Computed values

disodium peroxide [#142] was studied in r2SCAN meta-GGA, where its bulk modulus equals 54 GPa. Within r2SCAN meta-GGA, Y6Fe13Sn [#140] is found to have a bulk modulus of 83 GPa. Within r²SCAN+rVV10, CsScSe2 [#166] is found to have a bulk modulus of 45 GPa. Sn3WO6 [#15] was studied in DFT (PBEsol), where its bulk modulus equals 27 GPa. Ti16Cu11P16S8 [P-3m1] was studied in r2SCAN meta-GGA, where its bulk modulus equals 119 GPa. Within r2SCAN meta-GGA, RbSr4BiCu2O8 [P-1] is found to have a bulk modulus of 51 GPa. TcSn15Ge8Si7Te [#1] was studied in r2SCAN meta-GGA, where its bulk modulus equals 57 GPa. Within r2SCAN meta-GGA, ZrAsP [#12] is found to have a bulk modulus of 93 GPa.